{"formula": "anatase TiO2:Y (2 Y replacing Ti, 1 O vacancy, 12-formula-unit cell)", "case": "most stable of the configurations tested, unstressed, P1 space group", "xc": "r2SCAN+rVV10", "remark": "not checked against measurements", "average Ti bond length [Å]": 1.923, "ECN of Ti": 5.4, "average Y bond length [Å]": 2.210, "ECN of Y": 5.8}
{"formula": "clean AlN(10-10)", "case": "surface Al atom (bonded to 3 N, and to O of the adsorbate; 0.1 Å above the adsorbate-free surface's top heavy atom) beside reacted MeOH (split into CH3O (on Al) and H (on N)), surface concentration Γ = 1.08 nm⁻²", "xc": "PBEsol ΔSCF on r2SCAN+rVV10 geometries", "remark": "its lab check passed, but had no case like this; other products may be lower", "Al 2p3/2 chemical shift referenced to the substrate's own Al 2p3/2 line [eV]": 0.28}
{"formula": "N occupying the oxygen site in amorphous 10:1:1 In-Ga-Zn oxide", "case": "oxygen position formerly bound to one zinc atom at 2.09 Å and three indium atoms at 2.08, 2.11 and 2.52 Å", "xc": "DFT-HSE06", "remark": "a learned potential made the glass; not checked against measurements, and a related check on crystals missed; a single hole may be bound too weakly; one site in one model; may include the glass's own relaxation", "(+/0) donor level below the conduction band [eV]": 0.12, "(0/-) acceptor level below the conduction band [eV]": 0.67, "(+/0) donor level above the valence band [eV]": 1.81, "(0/-) acceptor level above the valence band [eV]": 1.26}
{"formula": "CH3Br* dissociation to CH3* + Br* over the hexagonal MoSi2(10-11) surface with Si termination", "xc": "rev-vdW-DF2", "remark": "not checked against measurements; the surface itself rearranges", "reaction energy relative to isolated adsorbed species, without coadsorbate interactions [eV]": -1.81}
{"formula": "AlH2Cl/Mo(110)", "xc": "optB88-vdW//rev-vdW-DF2", "remark": "the same calculation in rev-vdW-DF2 missed its lab check; some starts fell apart, so it may be short-lived", "ΔE_ads (negative for stable adsorption) [eV]": -3.01, "formation energy, ΔE_form, using solid Al, HCl gas and H2 gas as references [eV]": -3.40}
{"formula": "β-N4Si3", "case": "Sb at the Si position, charge 0, spin 1/2, about Cs symmetry, nucleus: Si with 4 N at 1.70 to 1.73 Å, 3.23 Å from the atom with the most spin", "xc": "DFT-HSE06", "remark": "this charge is never the stable one; the isotropic part lacks core polarization", "isotropic part of the ²⁹Si hyperfine tensor [MHz]": -10.0, "b(²⁹Si) (A∥ = a + 2b) [MHz]": -1.11}
{"formula": "pristine (110) facet of W", "case": "ordered monolayer of the carboxylic acid C3H6O2 (R-COOH → RCOO* + ½ H2, R = ethyl)", "xc": "r2SCAN+rVV10 on rev-vdW-DF2 geometries", "remark": "this kind of calculation missed its lab check; at one density or more, a carboxylate has bent over, and binds through its carbon too", "most favourable monolayer density in terms of energy per molecule (of 3.54, 4.04 and 4.72) [molecules/nm²]": 4.72}
{"formula": "wurtzite AlN alloyed with Ca and Ti at 16.7% and 16.7% of the cation sites, respectively", "case": "(0001) film, ε_xx = ε_yy = -1%, single SQS cell (Al32Ca8Ti8N48), single ferroelectric domain", "xc": "DFT-PBEsol", "remark": "the same calculation in r2SCAN+rVV10 missed its lab check", "d33,f along the film normal [pm/V]": 5.83}
{"formula": "gas-phase reaction Cu(dmap)2 → Cu(CH3N(CH2)CH2CH(CH3)O) + Hdmap", "case": "Hdmap: 1-dimethylamino-2-propanol, dmap: 1-dimethylamino-2-propoxide", "xc": "r2SCAN-D4//PBE0-D3(BJ)", "remark": "the same calculation in ωB97M-V missed its lab check on main-group barriers; the saddle lies below the separated products", "one-step enthalpy of activation, 298 K [kJ mol⁻¹]": 179.8}
{"formula": "the gas-phase reaction MoO2Br2 + Si(NH2)(OSiH3)3 → MoO2(NH2)Br + SiBr(OSiH3)3", "case": "second reactant: a molecular model of an amino group on oxide; surface modeled: silicon oxynitride", "xc": "transition-state theory with Eckart tunneling on ωB97M-V//ωB97X-D3(BJ)", "remark": "not checked against measurements; another of the model's groups binds in the highest saddle, which may lie too low", "log10 of the fraction of collisions leading to reaction at 100 °C (high-pressure limit)": -12.4, "log10 of the fraction of collisions leading to reaction at 200 °C (high-pressure limit)": -11.7, "log10 of the fraction of collisions leading to reaction at 300 °C (high-pressure limit)": -11.2, "log10 of the fraction of collisions leading to reaction at 400 °C (high-pressure limit)": -10.8}
{"formula": "Rh3 supported on (2×1)-reconstructed Si0.5Ge0.5(100) with a single H bonded to each atom of every surface dimer", "case": "most stable isomer identified, with any surface reaction", "xc": "DFT-PBEsol", "remark": "the same calculation in r2SCAN+rVV10 missed its lab check; an atom lies within the surface; it reacts with the surface, and a lower structure may well be missing", "island binding energy per atom with respect to well-separated adatoms (> 0 if bound) [eV]": 0.06, "energy per atom relative to the bulk metal [eV]": 0.67, "E_b/n relative to isolated gas-phase atoms (positive = bound) [eV]": 6.01}
{"formula": "gas-phase reaction La(tBu)3 → LaH(tBu)2 + Me2C=CH2", "xc": "PBE0-D3(BJ)", "modulus of the imaginary harmonic frequency of the transition structure [1/cm]": 355, "C···H separation in the TS structure for the bond undergoing scission [Å]": 1.968, "La···C separation in the TS structure for the bond undergoing scission [Å]": 2.663, "La-H distance of the forming bond at the TS [Å]": 2.149}